First-principles data

compound & symmetry & method & result \\
\hline
Ca3Ga4Al7 & C2/m & r²SCAN & ρλ figure of merit along the worst transport axis 31.7 ×10⁻¹⁶ Ω m² \\
Ca$_6$AgAu$_3$ & P2$_1$/m & r²SCAN & ρλ figure of merit along the worst transport axis 33.0 ×10⁻¹⁶ Ω m² \\
Y$_8$InAl$_2$ & Immm & r²SCAN & ρλ figure of merit along the worst transport axis 123 ×10⁻¹⁶ Ω m² \\
Hf$_3$V$_8$W & P3m1 & r²SCAN & ρλ figure of merit along the worst transport axis 16.2 ×10⁻¹⁶ Ω m² \\
Ca$_2$Cu$_2$Au & C2/m & r²SCAN & ρλ figure of merit along the worst transport axis 23.9 ×10⁻¹⁶ Ω m² \\
Ti$_3$Ni$_2$Rh & P4/mmm & r²SCAN & ρλ figure of merit along the worst transport axis 48.2 ×10⁻¹⁶ Ω m²; current spin polarization -7 % \\
Nb$_3$VSe$_6$ & P6$_3$22 & r²SCAN & ρλ figure of merit along the worst transport axis 434 ×10⁻¹⁶ Ω m²; current spin polarization -16 % \\
SrRh6Si4 & P-6m2 & r²SCAN & ρλ figure of merit along the worst transport axis 22.7 ×10⁻¹⁶ Ω m² \\
La$_2$MnPd$_3$Sb$_4$ & P$\bar{4}$m2 & r²SCAN & ρλ figure of merit along the worst transport axis 307 ×10⁻¹⁶ Ω m² \\
Ti$_8$AlC$_4$ & I4/m & r²SCAN & ρλ figure of merit along the worst transport axis 31.1 ×10⁻¹⁶ Ω m² \\
TlCuPdCl$_5$ & C2/c & r2SCAN+U+rVV10 & ρλ figure of merit along the worst transport axis 221 ×10⁻¹⁶ Ω m² \\
Hf$_4$FeNiP$_2$ & Pm & r²SCAN & ρλ figure of merit along the worst transport axis 53.4 ×10⁻¹⁶ Ω m² \\
Eu$_3$Ge$_5$ & Cmcm & r²SCAN & ρλ figure of merit along the worst transport axis 48.4 ×10⁻¹⁶ Ω m²; current spin polarization -12 % \\
SrLaGe$_4$ & I$\bar{4}$m2 & r²SCAN & ρλ figure of merit along the worst transport axis 29.3 ×10⁻¹⁶ Ω m² \\
Ca$_3$Zn$_2$ & P4$_2$/mnm & r²SCAN & ρλ figure of merit along the worst transport axis 41.7 ×10⁻¹⁶ Ω m² \\
AgGa5 & Cmmm & r²SCAN & ρλ figure of merit along the worst transport axis 7.76 ×10⁻¹⁶ Ω m² \\